Ge substituting for Si in Be2Si2P3As (C2) (1 in 16) was studied in PET-OMat-S (machine-learned potential), where its substitution energy equals 0.4 eV.
Within r²SCAN+D3(BJ)-ATM, a S substitutional on Te (4-fold site) in cubic Nb$_{3}$Sb$_{2}$Te$_{5}$ (I-43m) (1 in 20) is found to have a substitution energy of -0.2 eV.
Within r²SCAN+rVV10, a Ga substitutional on Cd (site 1 of 4) in monoclinic Cd$_{4}$Mg$_{3}$S$_{6}$Se (Cm) (1 in 8) is found to have a substitution energy of 1.2 eV.
Within N12, an Al substitutional on Ge in hexagonal hafnium germanide (Hf$_{5}$Ge$_{3}$) (P6$_{3}$/mcm) (1 in 12) (remark: doubtful: it includes the strain energy of another functional's geometry) is found to have a substitution energy of 1.3 eV.